tetragonal Pb2SeF2 (I4/mmm) was studied in r2SCAN+rVV10, where its magnetic moment equals 0.0 μB per atom.
tetragonal ScZrPd (P4/nmm) was studied in r2SCAN meta-GGA (remark: the magnetic order is undecided), where its largest atomic moment equals 0.39 μB, its magnetisation equals 0.14 T, its size of the spin polarisation at Fermi level equals 16 % and its lead of parallel spins over the best other order equals 2 meV per magnetic atom.